DFT results

CPb2Sn (space group P3m1) by DFT (r2SCAN) => energy of formation 0.76 eV per atom
Nb6InPt (space group Pm-3), 1 + 1 superlattice by rev-vdW-DF2 (remark: doubtful: it includes the strain energy of another functional's geometry) => energy of formation -0.20 eV per atom
Mo2S2SeTe (space group P3m1), superlattice with 1/1 periodicity by GW (G0W0@PBE) => computed band gap 0.82 eV
AlAs2GaIn2N2 (space group Pmm2), superlattice with 2/2 periodicity by DFT (PBE) => density of states within about 0.4 eV of the Fermi level 0.242 states/eV per atom